Computed values

transition-state theory on optB88-vdW//r²SCAN+rVV10 (no better than guessing on published processes) predicts that the initial uptake of bis(ethylcyclopentadienyl)ruthenium after the inhibitor bis(dimethylamino)dimethylsilane (100 Pa; a full layer wherever it stays) on uncovered TiN(100) vs. amorphous Si3N4 functionalized with NH2 at 4.3/nm² and NH at 4.3/nm² (precursor pressure of 10 Pa) (remark: r2SCAN+rVV10 missed its lab check on sticking probabilities; first steps on ideal surfaces, not a film's selectivity; one patch of a glass that a learned potential made; the slab has a lower form; this approach missed its lab check on selectivity; uptake on Si3N4 is rough; uptake on TiN(100) is rough) has a log10 of the uptake rate on TiN(100) over that on Si3N4 (150 °C) of 7.1 and a log10 of the uptake rate on TiN(100) over that on Si3N4 (250 °C) of 5.8.